First-principles data

formula, case, functional, remark, quadrupole coupling C_Q of ¹⁷O [MHz]
amorphous In-Zn oxide (In:Zn = 1:5), "O atom (bonded to 4 Zn; 3.16 Å from the defect) at an O vacancy (charge 0; the missing O was bonded to 4 Zn; nearest metals Zn at 1.6 Å, Zn at 1.7 Å, Zn at 1.8 Å, Zn at 2.0 Å and Zn at 3.4 Å)", HSE06 on r2SCAN geometries, such values missed their lab check; a learned potential made the glass, 1.74
"In-Ga-Zn oxide (amorphous, 1:3:6 metal atomic ratio)", "O atom (bonded to 2 In and 2 Zn; 2.78 Å from the defect) at an O vacancy holding two H (charge +2; as one H on metal and a hydroxyl; the missing O was bonded to 3 In and 1 Zn; nearest metals In at 2.2 Å, In at 2.4 Å, Zn at 2.5 Å, In at 3.1 Å and In at 3.2 Å)", LAK on r2SCAN geometries, such values missed their lab check; a learned potential made the glass, 2.96